Calculated properties

DFT (r2SCAN) gives Ar at the Σ9 (221)[1-10] symmetric tilt grain boundary in bcc Mo (substituting for Mo 1.8 Å from the boundary plane, one solute atom per 0.89 nm²) (remark: this method missed its lab check) a segregation energy from a substitutional site in bulk Mo (negative if bound) of -2.10 eV.